First-principles data

We ran r2SCAN+rVV10 on the etch step *GaF3 + HCl(g) → *GaF3-Cl + H (on 1 O) (HCl splitting its H-Cl bond) on fluorinated β-Ga2O3(010), with 2.9 terminal F and 8.7 bridging F per nm² (in-plane cell area of 1.37 nm²) (remark: other bonds change too; the product isn't quite the equation's; the surface is metastable, as it has a lower form) and found that its zero-point vibrational energy (ZPVE) contribution to the reaction energy from isolated reactants to product is 0.17 eV. When the etch step (*Si)(*SiH)2Si(OH) + H2O2(g) → (*SiH)2Si(OH)2 + *Si(OH) (H2O2 breaking the Si-Si back bond) on Si(110), with one H on each top Si atom (1.25 nm² cell) is calculated with r2SCAN+rVV10, the zero-point vibrational energy (ZPVE) contribution to the reaction energy from isolated reactants to product is 0.05 eV. We ran r2SCAN+rVV10 on the etch step *CuBr + *Br → CuBr2(g) (the Cu is an adatom, and takes Br from the terrace) on Cu(100) with 1.0 Br per nm² on its terrace (1.01 nm² cell) (remark: the open-shell product is less sure) and found that its ZPVE correction to the reaction energy to the isolated products is -0.01 eV. When the etch step (*Si)SiF3 + HF(g) → *SiH + SiF4(g) (HF breaking the last Si-Si back bond; once the site has reacted with 2 HF) on H-terminated Si<sub>0.5</sub>Ge<sub>0.5</sub>(100)-(2×1) with one H per dimer atom (on the Si atom starting with three Si–F bonds (1.58, 1.59, 1.59 Å) and one Si–Si bond (2.33 Å), rupture of the 2.33 Å bond, 1.22 nm² per cell) is calculated with r2SCAN+rVV10 (remark: may include the relief of strain in an etched pit; one random arrangement of the alloy), the zero-point contribution to ΔE<sub>rxn</sub> from separated reactants to separated products is 0.02 eV. We ran r2SCAN+rVV10 on the reaction Cl* + H* → HCl(g) (recombinative desorption) at an atom of a step's edge and the lower terrace's nearest (Si-Cl and C-H) on stepped (000-1) surface of 4H-SiC (bilayer step height), all other surface sites capped by H (surface supercell of 2.62 nm²) and found that its zero-point correction to ΔE<sub>rxn</sub>, to the separated products is -0.18 eV. When the reaction Al-O + CH3OH → Al-OCH3 + H-O of one molecule with one Al-O bond in amorphous phase of Al<sub>2</sub>O<sub>3</sub> (one scissile bond of 1.72 Å chosen for a low-energy product, 4 O around the attacked Al, 3 Al around the leaving O at 127° and 148° to the scissile bond) is calculated with r2SCAN+rVV10 (remark: a learned potential made the glass; other bonds change too; the molecule falls apart with no barrier; the attacked bond doesn't fully break), the reaction-energy zero-point correction ΔZPE (free gas and pristine glass as reference) is 0.15 eV. We ran r2SCAN+rVV10 on the etch step *WF2 + *F → WF3(g) (the W is an adatom, and takes F from the terrace) on W(110) with 3.5×10¹⁴ cm⁻² F adsorbed on the terrace (cell area 1.13 nm²) (remark: the open-shell product is less sure) and found that its ZPVE correction to the reaction energy to the isolated products is -0.04 eV. When the reaction Na-O + H2O → Na-OH + H-O of one molecule with one Na-O bond in amorphous Na2Si2O5 (at one 2.2 Å bond picked for a low transition state and for a low product, with the attacked Na bonded to 3 O, and the leaving O to 1 Si and 2 Na at angles of 87° and 145° to the bond) is calculated with r2SCAN+rVV10 (remark: a learned potential made the glass; other bonds change too; the product is barely a minimum), the reaction-energy zero-point correction ΔZPE (free gas and pristine glass as reference) is 0.08 eV. When the reaction Si-N + H2 → Si-H + H-N of one molecule with one Si-N bond in amorphous SiOCN containing 11 atomic percent hydrogen (modeled as Si<sub>40</sub>O<sub>40</sub>N<sub>18</sub>C<sub>10</sub>H<sub>14</sub>) (single site picked for low TS energy, d(Si–N) = 1.73 Å, attacked Si coordination 2 O + 1 N + 1 C, leaving N coordination 3 Si, ∠Si–N–Si = 107° and 135° from that bond) is calculated with r2SCAN+rVV10 (remark: the glass is a bond-switching model; the attacked bond doesn't fully break), the reaction-energy zero-point correction ΔZPE (free gas and pristine glass as reference) is 0.28 eV. We ran r2SCAN+rVV10 on the etch step *Hf + *NH2 + HF(g) + HF(g) → *Hf-F + HF(g) + NH3(g) (HF turning NH2 into NH3, with a second HF as the proton's relay) on aminated monoclinic HfO2(001), with 3.8 bridging NH2 and 3.8 bridging OH per nm² (1.06 nm² cell) (remark: the surface is metastable, as it has a lower form) and found that its zero-point vibrational energy correction to the overall reaction energy, separated reactants to separated products is 0.00 eV. We ran r2SCAN+rVV10 on the etch step *NH + HBr(g) → Br (held as an anion, near the surface but with no covalent bond to it) + *NH-H (HBr splitting its H-Br bond) on GaN(10-10), with one OH on each top Ga and one H on each top N (0.99 nm² cell) (remark: other bonds change too) and found that its zero-point vibrational energy (ZPVE) contribution to the reaction energy from isolated reactants to product is 0.17 eV. When the reaction 2 P (top layer) → P2(g) + a dimer vacancy (desorption of a group V dimer) at the two atoms of one dimer (bare P and bare P) on clean 2×1 Ge(001) with all top-layer sites occupied by phosphorus (surface supercell of 2.56 nm²) is calculated with r2SCAN+rVV10 (remark: for the first to leave a perfect terrace), the zero-point correction to ΔE<sub>rxn</sub>, to the separated products is -0.06 eV. When the reaction B-O + HF → B-F + H-O of one molecule with one B-O bond in B- and P-doped silica glass with B:P:Si = 3:2:14 (simulated as Si<sub>28</sub>B<sub>6</sub>P<sub>4</sub>O<sub>75</sub>) (at one 1.35 Å bond chosen for a low-energy saddle point, where the B under attack has 3 O neighbours and the leaving O has 1 B and 1 Si, its other bond lying at 155° to this one) is calculated with r2SCAN+rVV10 (remark: the glass is a bond-switching model; other bonds change too; the molecule splits at another bond first), the reaction-energy zero-point correction ΔZPE (free gas and pristine glass as reference) is 0.10 eV. When the reaction Cl* + H* → HCl(g) (recombinative desorption) at neighbouring atoms of two dimers in one row (Si-Cl and Si-H) on H-terminated Si(001)-(2×1) apart from the reaction site, with one subsurface Ga atom directly below the reaction site (surface supercell of 2.36 nm²) is calculated with r2SCAN+rVV10, the zero-point correction to ΔE<sub>rxn</sub>, to the separated products is -0.06 eV. When the reaction Si-N + H2 → Si-H + H-N of one molecule with one Si-N bond in Si<sub>44</sub>N<sub>62</sub>H<sub>26</sub> supercell representing amorphous SiN:H with 20 at% H (one bond chosen for a low-lying TS, d(Si–N) = 1.75 Å, ∠Si–N–Si = 116° and 133° from this bond, 4 N on the attacked Si, 3 Si on the leaving N) is calculated with r2SCAN+rVV10 (remark: the glass is a bond-switching model; the attacked bond doesn't fully break), the reaction-energy zero-point correction ΔZPE (free gas and pristine glass as reference) is 0.30 eV. When the etch step HCl(g) → Cl (on 1 Zr) + H (on 1 O) (HCl splitting its H-Cl bond, starting over Zr and O) on clean m-ZrO<sub>2</sub>(-111) (cell area 1.33 nm²) is calculated with r2SCAN+rVV10, the change in zero-point energy from the separated reactants to the product is 0.14 eV.